Computed values

[DFT (r2SCAN)] C₂Si₂Ti₃V (P3m1), neutral missing Ti atom (Va_Ti) (site 2 of 3), 32-atom cell: mean outward shift of the defect site's first shell of neighbours = 0.068 Å, largest shift of a host atom = 0.124 Å
[DFT (PBE)] L12 CuPt₃ (Pm3̄m), neutral Cu-on-Pt antisite defect (Cu_Pt), 32-atom cell: mean outward shift of the defect site's first shell of neighbours = -0.024 Å, largest shift of a host atom = 0.024 Å
[DFT (r2SCAN)] In3Ga2AlP6 (P3m1), neutral P vacancy (site 2 of 6), 36-atom cell: mean outward shift of the defect site's first shell of neighbours = -0.254 Å, largest shift of a host atom = 0.376 Å
[DFT (PBE)] OZn (F4̄3m), neutral missing Zn atom (V_Zn), 32-atom cell: mean outward shift of the defect site's first shell of neighbours = 0.208 Å, largest shift of a host atom = 0.208 Å
[DFT (PBE)] ordered Sn₀.₂Si₀.₈C (P3m1), neutral missing Si atom (V_Si) (site 3 of 4), 30-atom cell: mean outward shift of the defect site's first shell of neighbours = 0.358 Å, largest shift of a host atom = 0.414 Å
[DFT (PBEsol)] spinel Al₂CdSe₄, neutral missing Cd atom (V_Cd), 28-atom cell: mean outward shift of the defect site's first shell of neighbours = -0.073 Å, largest shift of a host atom = 0.083 Å
[PBE+D3(BJ)] ordered MoS₁.₅Se₀.₅ (P3m1), neutral S-on-Mo antisite defect (S_Mo) (next to 6 S), 24-atom cell: mean outward shift of the defect site's first shell of neighbours = 0.035 Å, largest shift of a host atom = 0.136 Å
[DFT (PBEsol)] AuRbSe (Cmcm), neutral missing Rb atom (V_Rb), under +1.5% of biaxial strain in the (001) plane, 24-atom cell: mean outward shift of the defect site's first shell of neighbours = -0.029 Å, largest shift of a host atom = 0.365 Å
[DFT (PBE)] In2Ga2AlAs5 (Cm), neutral In-on-Ga antisite (site 2 of 2), 30-atom cell: mean outward shift of the defect site's first shell of neighbours = 0.134 Å, largest shift of a host atom = 0.135 Å
[PBE+D3(BJ)] ordered PtS₀.₇₅Se₁.₂₅ (P3m1), neutral missing Pt atom (V_Pt) (site 2 of 4), 36-atom cell: mean outward shift of the defect site's first shell of neighbours = 0.095 Å, largest shift of a host atom = 0.206 Å
[PBE+D3(BJ)] NbS₂Se₂W (P6̄m2), neutral missing Se atom (V_Se), 24-atom cell: mean outward shift of the defect site's first shell of neighbours = 0.036 Å, largest shift of a host atom = 0.039 Å
[DFT (PBEsol)] Al₂InP₃ (Imm2), neutral Al-on-P antisite defect (Al_P) (next to 2 Al and 2 In), 30-atom cell: mean outward shift of the defect site's first shell of neighbours = 0.107 Å, largest shift of a host atom = 0.230 Å
[DFT (LDA)] ordered In₀.₅Ga₀.₅N (P3m1), neutral In-on-Ga antisite defect (In_Ga) (site 1 of 4), 48-atom cell: mean outward shift of the defect site's first shell of neighbours = 0.156 Å, largest shift of a host atom = 0.164 Å
[DFT (PBEsol)] ScInN2 (P2/m), neutral In vacancy (site 1 of 2), 24-atom cell: mean outward shift of the defect site's first shell of neighbours = 0.094 Å, largest shift of a host atom = 0.113 Å
[DFT (r2SCAN)] hexagonal BaCoO₃, neutral missing Co atom (V_Co), 30-atom cell: mean outward shift of the defect site's first shell of neighbours = 0.159 Å, largest shift of a host atom = 0.230 Å
[DFT (r2SCAN)] AlGaO3 (R3c), neutral Al vacancy, 40-atom cell: mean outward shift of the defect site's first shell of neighbours = 0.172 Å, largest shift of a host atom = 0.340 Å